Calculated properties

When AlAs (space group F-43m) (under a constant hydrostatic tension of 2 GPa, in shear on (111) along [11-2], other stresses relaxed, stress and strain counted from the hydrostatic state) is calculated with r²SCAN, the frequency of the softest non-translational phonon mode in a small supercell under 38.5% shear strain (negative values denote imaginary modes) is 2.12 THz.
When the etch step CHF3(g) → CHF2 (on 3 Ti) + F (on 3 Ti) (CHF3 breaking its C-F bond) on bare Ti-terminated TiN(111) (0.93 nm² cell) is calculated with r2SCAN+rVV10 (remark: r2SCAN+rVV10's magnetism here may be an artefact), the interatomic F-C distance in the activated complex (bond cleaved by the reaction) is 1.70 Å and the minimum possible magnitude of the TS imaginary frequency is 672 cm^-1.
We ran r²SCAN on the S–F complex (S_{Si}–F_{i}) in diamond cubic Si (charge 0, C1 but nearly Cs symmetry, atom: the defect's S, with 3 Si and 1 F as neighbours) (remark: a nearby empty level may soften the modes too much) and found that its highest single-atom vibrational wavenumber with all other atoms frozen is 274 cm^-1, its second-highest vibrational wavenumber from the single-atom partial Hessian (all other atoms frozen) is 267 cm^-1 and its single-atom vibrational frequency in the softest direction with all other atoms frozen is 249 cm^-1.
When [Cu(C10H13N2O8)]⁻ in aqueous solution (distorted octahedral, doublet, ligand bound by 2 amine N and 4 carboxyl O, protonated at carboxyl O; ligand, in any protonation state: ethylenediaminetetraacetate) is calculated with ωB97M-V/SMD//B3LYP-D4 with no outer waters, the intrinsic atomic orbital (IAO) charge of the Cu atom is 1.34 e, the intrinsic atomic orbital charge on the ethylenediaminetetraacetate ligand is -2.34 e, the charge of the most positive hydrogen atom in the intrinsic atomic orbital basis is 0.436 e and the spin population on Cu is 0.71.